First-principles data

Within SevenNet-l3i5 (machine-learned potential), YZr<sub>4</sub>TiGe<sub>4</sub> (space group P4/m, No. 83) (remark: without LO-TO splitting) is found to have a highest phonon wavenumber at q = 0 (without LO–TO splitting) of 236 cm-1. Mg<sub>3</sub>Sn<sub>2</sub>S<sub>2</sub>Te<sub>3</sub> (space group R3m, No. 160) was studied in r²SCAN, where its a-axis lattice constant equals 4.125 Å, its lattice parameter c equals 51.68 Å, its theoretical density equals 4.954 g/cm^3 and its mean nearest-neighbour distance equals 2.861 Å. Within HSE, Al<sub>3</sub>S<sub>4</sub> (space group Fd-3m, No. 227) is found to have a density of states within about 0.4 eV of the Fermi energy of 0.214 states/eV per atom. Within PET-OMat-S (machine-learned potential), Sn<sub>4</sub>Ge<sub>3</sub>Si<sub>3</sub> (space group Imm2, No. 44) (-1.5% biaxial strain in the (001) plane) is found to have a strain energy of 3.361 meV per atom and a mean in-plane stress (negative in compression) of -1.306 GPa. Ag<sub>3</sub>AsS<sub>4</sub> (space group Pmn2<sub>1</sub>, No. 31) (+2% biaxial strain in the (100) plane) was studied in HSE, where its calculated E<sub>g</sub>^dir equals 1.628 eV, its hole conductivity effective mass (directional harmonic mean) equals 0.891 m0, its strain energy equals 4.246 meV per atom and its mean in-plane stress (negative in compression) equals 1.506 GPa. Within r²SCAN, TaMn<sub>4</sub>Au (space group F-43m, No. 216) (remark: doubtful) is found to have a volume of 15.3 Å³ per atom. rock-salt HgO (space group Fm-3m, No. 225) (at 12 GPa) was studied in MS1, where its calculated band gap equals 0.00 eV. Experimentally, HgO (montroydite, Pnma) at ambient pressure has a band gap of 1.9 eV. Within rVV10, Re2Ti2S3Te5 (space group P3m1) is found to have a volume of 24.1 Å³ per atom. Within r²SCAN, AgLi<sub>2</sub>AcBi<sub>2</sub> (space group P-3m1, No. 164) is found to have a volume of 25.7 Å³ per atom. Within r²SCAN, MnRu<sub>4</sub>Pb<sub>3</sub> (space group I4/mmm, No. 139) (+1.6% biaxial strain in the (001) plane) is found to have an a-axis lattice constant of 4.661 Å, a lattice parameter c of 12.73 Å, a theoretical density of 12.98 g/cm^3, a mean nearest-neighbour distance of 2.790 Å, a smallest first-neighbour distance of manganese of 2.806 Å and a maximum first-shell Mn–neighbour separation r<sub>max</sub> of 2.806 Å. Zn<sub>3</sub>Be<sub>2</sub>S<sub>4</sub>Se (space group I-4m2, No. 119) was studied in GGA-PBEsol, where its volume equals 17.7 Å³ per atom. Within r²SCAN, Lu3FeO6 (space group Cmc21) is found to have a largest on-site spin moment of 3.938 μ_B and a median optical transition energy of 8.979 eV. Within r²SCAN, Ru11Si5 (space group Pm-3m) (remark: doubtful: the cell is unstable against strain in DFT) is found to have a speed of sound (longitudinal, polycrystalline) of 6.065 km s⁻¹, a polycrystalline transverse sound velocity of 2.602 km s⁻¹ and a Debye temperature from elastic constants of 371.3 K. Ga<sub>4</sub>SbBi<sub>3</sub> (space group P-43m, No. 215) was studied in GGA-PBEsol, where its volume equals 30.9 Å³ per atom. Within MACE-MPA-0 (machine-learned potential), SrCoMgGa<sub>2</sub> (space group P4/mmm, No. 123) is found to have a volume of 21.3 Å³ per atom. Within rSCAN, Ba<sub>3</sub>Sc<sub>2</sub>HfO<sub>9</sub> (space group P-3m1, No. 164) (-0.5% biaxial strain in the (0001) plane) is found to have a density of states within about 0.4 eV of the Fermi energy of 0.795 states/eV per atom. AlGa<sub>4</sub>PAs<sub>4</sub> (space group R3m, No. 160) was studied in r²SCAN, where its hole conductivity effective mass (directional harmonic mean) equals 0.169 m0. Within GGA-PBEsol, NbW4Mo2 (space group Cm) (+3% biaxial strain in the (001) plane) is found to have a density of states within about 0.2 eV of the Fermi energy of 0.428 states/eV per atom, a strain energy of 40.65 meV per atom and a mean in-plane stress (negative in compression) of 13.37 GPa. MgMn<sub>2</sub>SSe<sub>2</sub> (space group Imm2, No. 44) (on the lattice of MgZn2SSe2) was studied in r²SCAN, where its Debye temperature from elastic constants equals 208.7 K. Ca2NbIrO6 (space group Fm-3m, no. 225) was studied in GGA-PBEsol, where its calculated E<sub>g</sub>^dir equals 1.609 eV. Within N12, Hf<sub>2</sub>SiGeO<sub>8</sub> (space group Pmma, No. 51) (remark: doubtful: it includes the strain energy of another functional's geometry) is found to have a ΔH<sub>f</sub> of -2.74 eV per atom. Bi<sub>3</sub>GaS<sub>3</sub>Te<sub>3</sub> (space group Pm, No. 6) was studied in r2SCAN+rVV10, where its theoretical density equals 6.549 g/cm^3, its mean nearest-neighbour distance equals 2.677 Å, its a-axis lattice constant equals 7.129 Å, its b lattice parameter equals 4.118 Å, its lattice parameter c equals 10.63 Å and its conventional-cell β equals 107.2 deg. Within HISS, Sr<sub>2</sub>Ni<sub>2</sub>As<sub>2</sub>N (space group C2/m, No. 12) (-1% uniaxial strain along [001]) is found to have a calculated band gap of 0.00 eV. Within PBEsol+DMFT, MoCo5 (space group Cmmm) (+3% biaxial strain in the (100) plane) is found to have a largest long-lived d-shell local moment in the paramagnetic state of 0.665 μ_B, a largest instantaneous d-shell magnetic moment of 1.784 μ_B and a ratio of the quasiparticle effective mass to the band mass of 2.006.